Computed values

DD-PBE0 on HSE06 geometries run on wurtzite ZnO (space group P63mc), Tc on Zn's site, charge +3, spin 1, about C3v symmetry, nucleus: Zn with 4 O at 1.95 to 2.09 Å, 3.45 Å from the atom with the most spin, mean of 3 alike finished: ⁶⁷Zn quadrupolar coupling constant C_Q = 17.0 MHz, spin density integrated over the atom's Voronoi cell = 0.006 electrons
GGA-PBEsol run on tetragonal Hf0.5Zr0.5O2 in P42/nmc with Al at 6.25% and Ti at 3.12% of the cation sites and O vacancies at 1.56% of the O sites for charge neutrality, 0 GPa, Zr15Hf14Al2TiO63 quasirandom supercell, single configuration (remark: not checked against measurements; the tetragonal cell is distorted, and is tetragonal only on average) finished: calculated VBM–CBM gap (counting any defect levels) = 3.14 eV
HSE06 run on CuAu-ordered GaAlAs2 (space group P-4m2), Pd on Al's site, an ordered alloy (remark: less sure for a partly filled d or f shell) finished: charge-state transition level (1+/0) referenced to the VBM = 0.14 eV, charge-state transition level (1+/0) under the CBM = 1.71 eV, charge-state transition level (0/1−) referenced to the VBM = 0.80 eV, charge-state transition level (0/1−) under the CBM = 1.04 eV, charge-state transition level (1−/2−) referenced to the VBM = 1.40 eV, charge-state transition level (1−/2−) under the CBM = 0.45 eV
r2SCAN+rVV10 run on NF3 on fluorinated cubic bixbyite Y2O3(111) with F_br at 3.1 nm⁻², not dissociated, surface concentration 0.52E14 cm-2 (remark: at best metastable, as a reacted form is lower in r2SCAN+rVV10) finished: Bader charge on the adsorbate (net, positive for electron loss) = -0.02 e, E_vac(after adsorption) − E_vac(before adsorption) = -0.12 eV
RPBE run on Ag at the coincidence boundary between Ru (0001) and trigonal α-quartz SiO2 (0001) terminated by O, one solute atom per 0.82 nm², with SiO2 strained -0.9% and -0.9% to fit a 13:4 surface-cell match at 13.9° rotation (remark: the same calculation in r2SCAN missed its lab check; an idealized interface, with no sites tried inside the SiO2; the fracture surfaces are metastable; the bare oxygen-rich face may have a lower form) finished: ΔW_sep per solute atom (Rice-Wang), solute on the Ru fracture surface, negative for embrittlement = -0.57 eV
r2SCAN+rVV10 on rescaled rev-vdW-DF2 geometries run on Si-terminated hexagonal MoSi2(10-11) with one Mo atom 1.2 Å below the surface replaced by In, optimized geometry has In off its nominal site (remark: the same calculation in rev-vdW-DF2 missed its lab check on pure metals) finished: energy change on replacing one molybdenum atom with indium drawn from gaseous InH3 less 3/2 H2, the removed atom going to solid molybdenum = -0.52 eV, solute segregation energy (zero at the corresponding site 4.6 Å deep, negative where this site is more stable) = -3.30 eV
HSE06-D3(BJ)//r2SCAN+rVV10 run on β-Si3N4(0001) with a mixed termination of 6.0 NH2 nm⁻² and 6.0 NH nm⁻², etch step (*N)2SiF2 + PF3(g) → (*N)SiF3 + *N(PF2) (PF3 breaking the Si-N back bond; once the site has reacted with 1 HF; the site also has a dative bond to *NH2), 1.50 nm² surface cell (remark: other bonds change too) finished: calculated E_g of the thin slab with adsorbed products, surface states included = 4.51 eV
r2SCAN+rVV10 run on polar orthorhombic (Pca21) ZrO2 with Sc on 12.5% of the cation sites and compensating vacancies on 3.12% of the O sites, (001) film at +2% biaxial strain, one quasi-random Zr28Sc4O62 cell, uniform polarization reversal with the polar and spacer layers swapping roles (remark: the polar phase is strongly distorted) finished: average anion displacement relative to the cations = 0.404 Å, path-averaged dynamical charge of the anion = -1.88 e
RPBE//rev-vdW-DF2 run on CH3C(CH3)NC(CH3)N/NiAl(110) adsorption system (Al/Ni-terminated, 12.8 Al/nm² preadsorbed), surface cell area 0.94 nm² (remark: the same calculation in rev-vdW-DF2 missed its lab check on clean surfaces) finished: E_f [CH4(g)/NH3(g)/H2(g) reference] = 6.01 eV, ΔE_ads relative to the clean surface (positive = weaker adsorption) = -0.75 eV
PBEsol ΔSCF on r2SCAN+rVV10 geometries run on uncovered (111) face of copper, N atom (bonded to C and Mo) of intact adsorbed Mo(NtBu)2(NMe2)2, 0.67 nm⁻² coverage (remark: its lab check passed, but had no case like this; a charge-transfer final state, so the main line may lie higher) finished: N 1s BE (vs. E_F, one-point calibration to experiment) = 397.46 eV
rev-vdW-DF2//r2SCAN+rVV10 run on hydrogen-terminated germanium (110) with one Ge-H bond per top-layer atom, etch step (*Ge)(*GeH)2GeH + HF(g) + H2O(g) → (*GeH)2GeHF + *GeH + H2O(g) (HF breaking the Ge-Ge back bond, with H2O as the proton's relay), 1.36 nm² surface cell (remark: not checked against measurements) finished: simultaneous adsorption energy of both reactant molecules (below zero when bound) = -0.66 eV, ΔE_rxn with reactants and products at infinite separation = 0.18 eV, reaction energy from separated reactants to adsorbed products = 0.12 eV, E_des of the gaseous product = 0.06 eV
harmonic transition-state theory on RPBE//rev-vdW-DF2 run on the reaction Rh(CH2CHCH2)(CO)2* → Rh(CH2CHCH2)(CO)* + CO* on Rh(111) precovered with 2.0 CH2CHCH2 per nm², 1.01 nm² cell (remark: no saddle, as the path falls straight to the products; may be too fast, as any rise to the separated fragments isn't counted) finished: decadic logarithm of the forward rate coefficient in s⁻¹ at 200 °C = 12.6, decadic logarithm of the forward rate coefficient in s⁻¹ at 300 °C = 12.5, decadic logarithm of the forward rate coefficient in s⁻¹ at 400 °C = 12.5, log10(s_r) at 300 °C, with s_r the reactive sticking coefficient without blocking by the layer = 0.0
harmonic transition-state theory on optB88-vdW//rev-vdW-DF2 run on SiHCl3* → SiHCl2* + Cl* on the Ni-terminated (100) surface of δ-Ni2Si (b < a < c setting) with 2.9 PF3/nm² preadsorbed, surface cell area 1.05 nm² (remark: the same calculation in rev-vdW-DF2 missed its lab check on clean surfaces' barriers; the layer rearranges into a higher form than its reference, and a lower one may exist; an adsorbed state may be short-lived; it may split as it lands) finished: decadic logarithm of the forward rate coefficient in s⁻¹ at 200 °C = 8.0, decadic logarithm of the forward rate coefficient in s⁻¹ at 300 °C = 8.8, decadic logarithm of the forward rate coefficient in s⁻¹ at 400 °C = 9.4
HSE06 ΔSCF on r2SCAN+rVV10 geometries run on amorphous SiO2 with 2.1 OSiMe3 and 2.1 OH per nm², O atom (in C2H4O; bonded to C, and to Si of the surface) of reacted MeCHO (turned into C3H7O (with CH3 from the slab, on Si)), coverage 0.69 per nm² (remark: its lab check passed, but had no case like this; one small patch, and a learned potential made the glass; the surface is metastable, as it has a lower form; other products may be lower) finished: O 1s binding energy (referenced to the vacuum level of the adsorbate-free surface, calibrated to one measured line) = 536.54 eV, O 1s core-level shift with respect to the substrate line = -1.00 eV
r2SCAN+rVV10 run on aminated monoclinic HfO2(001) covered with bridging NH2 (3.8 per nm²) and bridging OH (3.8 per nm²), band of the antisymmetric Hf-O stretch of OH bonded to two Hf (mixed with the antisymmetric Hf-N stretch of NH bonded to three Hf; one mode per cell) at the reacting site after the step N-H* + HfCl4 → N-HfCl3* + HCl, cell area 1.1 nm² (remark: the product may have lower forms) finished: ⟨d⟩ of the stretching bonds = 2.072 Å, Cartesian interatomic force constant along the bond = 8.3 eV/Å²
r2SCAN+rVV10 run on a single Sb adatom on TiN(111), with a full layer of O in the places of the next N, unreacted with the surface (remark: this method missed its lab check; an idealized termination) finished: adsorption energy relative to the isolated gas-phase atom (positive = exothermic) = 0.64 eV
HSE06-D3(BJ) on r2SCAN+rVV10 geometries run on bilayer of H-WSeTe (Se-W-Te from the bottom) midway between AbA BaB and AbA CbC stacking, anion positions in capital letters, lowest atomic plane first (remark: not checked against measurements) finished: electrostatic potential step Δφ across the slab (vacuum above minus below) = 1443.9 mV
binary-encounter-Bethe (BEB) theory on Hartree-Fock orbitals with an ωB97M-V threshold run on gaseous CBr3I, name: tribromoiodomethane (remark: this method missed its lab check) finished: maximum of the total ionization cross section σ_ion(E) for electron collisions = 18.4 Å²
DD-PBE0 on HSE06 geometries run on α-Al2O3 (space group R-3c), interstitial Ta, charge -1, spin 1, about C1 symmetry (remark: this charge is never the stable one; the ground state is unsure) finished: total spin population on the Al atoms = 0.27 electrons, total spin population on the O atoms = 0.49 electrons, total spin population on the Ta atoms = 1.24 electrons
r²SCAN run on amorphous In-Ga-Zn-O (In:Ga:Zn = 2:1:3), In atom (bonded to 6 O; to 5 O without the defect; 3.89 Å from the defect) at interstitial H (charge +1; as a hydroxyl; nearest metals Zn at 2.5 Å, Zn at 2.5 Å, Zn at 2.6 Å, In at 2.7 Å and In at 3.2 Å) (remark: not checked against measurements; a learned potential made the glass; includes a lasting rearrangement of the glass; without the cell's charged background, about 0.2 eV higher per unit of positive charge; with the core hole its sign may differ) finished: initial-state In 1s core-level binding energy shift relative to the In average in the defect-free film = 0.33 eV, ΔE_B(In 1s, initial state) with respect to the same site in the defect-free cell = 0.39 eV
DD-r2SCAN run on AsGa, silver-on-gallium substitution, total magnetization (μB): 1 for q = -1, 0 for q = -2 (remark: such values missed their lab check) finished: Franck–Condon relaxation energy in charge state -1 after a vertical transition from charge state -2 = 0.09 eV, electron–phonon coupling strength (Huang–Rhys factor) in charge state -1, from the geometry of charge state -2 = 6.4, effective harmonic phonon energy of the q = -1 potential energy curve in the -1/-2 configuration coordinate diagram = 13 meV, Franck–Condon relaxation energy in charge state -2 after a vertical transition from charge state -1 = 0.10 eV, electron–phonon coupling strength (Huang–Rhys factor) in charge state -2, from the geometry of charge state -1 = 6.8, effective harmonic phonon energy of the q = -2 potential energy curve in the -1/-2 configuration coordinate diagram = 14 meV
DD-PBE0 on HSE06 geometries run on AlN, antimony-on-nitrogen substitution, charge -1, spin 1/2, about Cs symmetry, nucleus: Al with 4 N at 1.86 to 1.90 Å, 4.92 Å from the atom with the most spin, mean of 2 alike (remark: the isotropic part lacks core polarization) finished: isotropic component of the aluminum-27 hyperfine interaction = 41.3 MHz, ²⁷Al anisotropic hyperfine constant b (A∥ = a + 2b) = 1.56 MHz
HSE06 on r2SCAN geometries run on β-Ga2O3:Se (C2/m) with [Se] = 1.6×10²¹ cm⁻³ (4.17% of the Ga sites), uncharged dopants in a regular array, each next to 4 oxygen atoms, r2SCAN lattice as before doping, mirror-only site symmetry, SOC ignored (remark: not checked against measurements; another form is close in energy, and other methods may prefer it) finished: proportion of the CBM wavefunction residing on Se = 1.6 %, energy of the minority-spin conduction band edge relative to the majority-spin edge = 0.017 eV
r2SCAN+rVV10 run on diamond(100)-(2×1), with one H on each dimer atom, after adsorbing 15.8 O per nm², 1.01 nm² cell (remark: from a provisional projection) finished: back-bond strength as mean ICOHP before modification, C–C bonds that stay intact at surface C bonding to 1 added O = -10.07 eV, mean ICOHP per intact C–C back bond in the modified surface, surface C carrying 1 added O = -10.04 eV
one-shot HSE06 on r2SCAN+rVV10 orbitals and geometries run on a free-standing (010) film of 6 cation layers cut from polar orthorhombic (Pca21) Hf0.5Zr0.5O2, polar axis c, Hf and Zr in alternate planes, 2×1 cell, bare, doped with 1 Sr for Hf and 1 O vacancy per 53 Å² cell, dopants in the outermost cation layer (remark: the same calculation in r2SCAN+rVV10 missed its lab check; includes a lasting rearrangement of the host with the dopants in the middle; includes a rearrangement of a face with the dopants in the middle) finished: Sr dopant segregation energy from the center of the film (negative favors segregation) = -1.092 eV per Sr
HSE06+D3(BJ) run on O dangling bond (backed by two Hf) near the interface of amorphous HfO2 on monolayer WS2, 1.2 Å into the amorphous HfO2 from interface 1, total charge 0, reaction: O-H + H′2 → O-H′ + HH′ (remark: one path at one site in one model; not checked against measurements) finished: ΔE‡ (forward) = 1.29 eV, reverse barrier = 1.29 eV, reaction energy (negative = exothermic) = 0.00 eV
ωB97X-D3(BJ) run on the reactant complex of the gas-phase ligand exchange WH2F4 + AlH3 → WH3F3 + AlH2F, singlet finished: W-F bond length (bond that breaks during the reaction) = 1.84 Å, Mayer bond order (MBO) of the W–F bond cleaved during the reaction = 1.07, Al-H bond length (bond that breaks during the reaction) = 1.73 Å, Mayer bond order (MBO) of the Al–H bond cleaved during the reaction = 0.41, distance between the W and H atoms that become bonded in the reaction = 1.83 Å, tungsten-hydrogen bond order from Mayer analysis for the bond that the reaction forms = 0.51
RPBE//rev-vdW-DF2 run on the reaction Ru(chd)(CO)3(g) + 1/2 O2(g) → Ru(s) + C6H6(g) + 3 CO(g) + H2O(g), chd: 1,3-cyclohexadiene (remark: this method missed its lab check, putting depositions too far uphill) finished: reaction energy from total electronic energies = -0.20 eV, free energy of reaction, ΔG_r, at 200 °C and a partial pressure of 1 bar for each gas = -2.81 eV, free energy of reaction, ΔG_r, at 300 °C and a partial pressure of 1 bar for each gas = -3.31 eV, free energy of reaction, ΔG_r, at 400 °C and a partial pressure of 1 bar for each gas = -3.80 eV
HSE06 run on GaN, manganese–lithium defect pair (Mn_Ga–Li_Ga), charge -2, spin 2, about Cs symmetry, nucleus: N with 1 Mn at 1.85 Å, 2 Ga at 1.89 Å and 1 Li at 2.16 Å, 1.85 Å from the atom with the most spin finished: ¹⁴N HFC principal value A_ii (lowest in magnitude) = 2.15 MHz, ¹⁴N principal hyperfine coupling constant (middle by magnitude) = 3.52 MHz, largest-magnitude principal value of the ¹⁴N hyperfine tensor = -6.04 MHz, core-polarization correction to the ¹⁴N Fermi-contact hyperfine coupling = 2.02 MHz
transition-state theory on RPBE with r2SCAN+rVV10's prefactor run on single Co adatom on the bare W termination of WC(0001) (remark: the same calculation in r2SCAN+rVV10 missed its lab check on barriers) finished: per-path rate constant for hopping in the lowest-barrier direction at 25 °C = 470000 s⁻¹, per-path rate constant for hopping in the lowest-barrier direction at 100 °C = 1.1e+07 s⁻¹, per-path rate constant for hopping in the lowest-barrier direction at 250 °C = 4.2e+08 s⁻¹, per-path rate constant for hopping in the lowest-barrier direction at 400 °C = 3.1e+09 s⁻¹
r2SCAN+rVV10//rev-vdW-DF2 run on reaction PH* → H* + P* on Al/Cu-terminated η2-CuAl(001) (axes b < c < a) (remark: not checked against measurements) finished: reaction energy with each species adsorbed separately = -0.47 eV
r2SCAN + transition-state theory with a kT/h prefactor run on a Si dangling bond (backed by two O and one Si) near the interface of SiO2 on Si(110), 1.4 Å into the amorphous SiO2 from interface 1, total charge -1, reaction: Si-H → bare Si + H in a nearby bond (remark: one path at one site in one model; the bonds that change differ from those named; more than one step, with one saddle converged; a carrier stays in the bands, so the reacting atoms have another charge; the same calculation in HSE06 missed its lab check) finished: log10 k_f (k_f in s⁻¹, ZPE-corrected) at 125 °C = -22.9, log10 k_f (k_f in s⁻¹, ZPE-corrected) at 400 °C = -8.1, log10(k_rev/s⁻¹) with zero-point energy correction at 125 °C = 9.4, log10(k_rev/s⁻¹) with zero-point energy correction at 400 °C = 11.1